DFT results

the elementary step Ni(CH3C(O)CHC(CH2)O)(ads) → Ni(ads) + CH3C(O)CHC(CH2)O(ads) on the mixed Ni/Si-terminated NiSi(111) surface was studied in rev-vdW-DF2, where its Ni-O distance in the transition state (breaking bond) equals 2.42 Å, its magnitude of the transition state's imaginary frequency (rigid slab) equals 70 cm-1, its net Bader charge on the adsorbate in the transition state equals -1.58 e and its zero-point correction to the forward barrier equals -0.03 eV.
the reaction NiO(CH2CHCH2)* → Ni(CH2CHCH2)* + O* on Ni(111) was studied in rev-vdW-DF2 (remark: the saddle has no imaginary mode on a rigid slab), where its Ni-O distance in the transition state (breaking bond) equals 2.66 Å, its net Bader charge on the adsorbate in the transition state equals -0.94 e and its zero-point correction to the forward barrier equals -0.03 eV.